Computed values

Ba2LaNbO6 [No. 87]
functional: HSE06 hybrid DFT
lattice constant a: 6.062 Å
lattice constant c: 8.729 Å
density: 6.239 g/cm³
mean distance to the nearest neighbour: 2.187 Å

YScIn2N4 [No. 119], (001)-plane biaxial strain: +4.5%
functional: r2SCAN meta-GGA
volume: 14 Å³ per atom

KCaI2Br [No. 1]
functional: GGA-PBEsol
transverse speed of sound in a polycrystal: 1.113 km/s
elastic Debye temperature: 108.5 K

Al5N2P3 [R3m]
functional: r2SCAN meta-GGA
density: 2.632 g/cm³
mean distance to the nearest neighbour: 2.088 Å
lattice constant a: 3.552 Å
lattice constant c: 44.31 Å
mean distance from the P site to its 4 nearest neighbours: 2.288 Å

double perovskite Sr2AlTaO6 [Fm-3m], at 5 GPa
functional: GLLB-SC
calculated band gap: 6.3 eV

Na4SrAs2 [R-3m]
functional: MACE-MPA-0 (machine-learned potential)
bulk modulus: 31 GPa

Zr2PtPdGa2 [No. 187]
functional: PET-OMAD-S (machine-learned potential)
energy of formation: -0.9 eV per atom

FeSi-type cobalt monosilicide, [110] axis strained uniaxially by -2.4%
functional: r2SCAN meta-GGA
density: 6.939 g/cm³
mean distance to the nearest neighbour: 2.279 Å
shortest distance from Si to its first shell of neighbours: 2.268 Å
longest distance from Si to its first shell of neighbours: 2.728 Å
mean transverse strain: 0.677 %
experiment: unstrained CoSi (B20, P213): density = 6.5 g/cm³

Sr2GeO4 [Fddd]
functional: HSE06+BSE
refractive index at 589 nm with excitons: 1.836

Al2TaC3 [No. 164]
functional: BEEF-vdW
lowest optical phonon at the zone centre (negative if imaginary): 35.87 cm⁻¹

NbW3VC5 [No. 156]
functional: GGA-PBEsol
remark: without LO-TO splitting
top optical phonon: 742 cm⁻¹

Sr2SeH2 [No. 139], shear strain of +2.25% between the [110] and [001] directions
functional: optB88-vdW
energy relative to the unstrained cell: 0.554 meV/atom
shear stress: 0.391 GPa